- O vacancy holding two H in amorphous In-Ga-Zn oxide (In:Ga:Zn = 5:1:6): HISS (remark: a learned potential made the glass; not checked against measurements) standard deviation among sites of the energy per H to fill the vacancy from gaseous H2, empty vacancy at q = 0, filled vacancy at q = 0, Fermi level at the conduction band edge 0.24 eV, standard deviation among sites of the energy per H to fill the vacancy from gaseous H2, empty vacancy at q = +2, filled vacancy at q = 0, Fermi level at the conduction band edge 0.23 eV